Calculated properties

Formula & Functional & Remark & Log10 of the desorption rate constant in s⁻¹ (200 °C) & Log10 of the desorption rate constant in s⁻¹ (300 °C) & Log10 of the desorption rate constant in s⁻¹ (400 °C) \\
\hline
Al(CH3)2Br adsorbed on Al-terminated Al3Ta(110) & detailed balance with unit sticking on rev-vdW-DF2 & this method missed its lab check on binding energies & 2.2 & 4.9 & 6.8 \\
CH3Cl adsorbed on Si-terminated tetragonal WSi2(112) & detailed balance with unit sticking on rev-vdW-DF2 & this method missed its lab check on binding energies & 11.1 & 11.5 & 11.8 \\